We ran r²SCAN+D3(BJ)-ATM on substitutional chlorine on the selenium site (next to 1 Be) in monoclinic MgBeSe2 (space group No. 8) (site fraction 1/24) (remark: doubtful: it includes the strain energy of another functional's geometry) and found that its substitution energy is 0.95 eV.

We ran MACE-MPA-0 (machine-learned potential) on TaSn2S4Se2 (space group C2/m) (remark: doubtful: it includes the strain energy of another functional's geometry) and found that its formation energy from the elements is -0.53 eV per atom.